Computed values

Nb6C5N in P-31m was studied in PET-OMAD-S (machine-learned potential), where its shear modulus (Hill average) equals 149.2 GPa, its Young's modulus (Hill average) equals 381.5 GPa, its highest zone-centre vibration of the computed cell equals 720.1 cm⁻¹ and its energy of mixing from NbN and NbC in the P63/mmc structure equals -16.01 meV/atom.

TiCoGe in P31m was studied in DFT (PBE), where its density of states within about 0.4 eV of the Fermi level equals 0.806 states/eV per atom, its spin polarisation near the Fermi level equals 4.49 % and its largest spin moment on one atom equals 0.248 μB.

Within DFT (PBE), a W substitutional on Ti in ordered Zr0.5Ti0.5N in R-3m (1-in-7 replacement) is found to have a substitution energy of 3.27 eV.

RhIrO4 in Cmmm was studied in DFT (PBEsol), where its density of states within about 0.2 eV of the Fermi level equals 0.513 states/eV per atom, its shear modulus (Hill average) equals 102.4 GPa and its Young's modulus (Hill average) equals 273.9 GPa.

Within revPBE, neutral Sb on the Te site (site 1 of 4) in a sheet of BiSb3Se2Te4 (supercell of 20 atoms) (remark: doubtful) is found to have a work function of 5.05 eV.

Within DFT (PBE), YScAl4N6 in Cm is found to have a formation energy of -1.19 eV/atom.

A neutral native In interstitial in ordered In0.25Ga0.75As in P-4m2 (pure-element reservoirs, 32-atom supercell) was studied in BLYP (remark: doubtful: it includes the strain energy of another functional's geometry), where its formation energy equals 4.47 eV.

I substituting for Se (next to 3 W) in TaWSe4 in P-6m2 (1 in 16) was studied in DFT (PBEsol), where its density of states within about 0.4 eV of the Fermi level equals 0.339 states/eV per atom.